{"formula": "RuIn2Sn2", "sg": "No. 12", "xc": "r2SCAN+rVV10", "magnetization M [μB per atom]": 0.00}
{"formula": "LiYSe2", "sg": "No. 166", "xc": "r2SCAN meta-GGA", "magnetization M [μB per atom]": 0.00}
{"formula": "BaYbCo4O7", "sg": "No. 9", "xc": "r2SCAN+U+rVV10", "magnetization M [μB per atom]": 0.15}
{"formula": "cubic Laves phase CaPt2", "xc": "r2SCAN meta-GGA", "magnetization M [μB per atom]": 0.00}
{"formula": "Rb3Ag3P2", "sg": "No. 166", "xc": "r2SCAN+rVV10", "magnetization M [μB per atom]": 0.00}
{"formula": "ZnZrNb2O8", "sg": "C2/c", "xc": "HSE06 hybrid DFT", "magnetization M [μB per atom]": 0.00}
{"formula": "Ba5Bi2O2", "sg": "Ima2", "xc": "r2SCAN+rVV10", "magnetization M [μB per atom]": 0.00}
{"formula": "In2Sn3S7", "sg": "No. 11", "xc": "r2SCAN+rVV10", "magnetization M [μB per atom]": 0.00}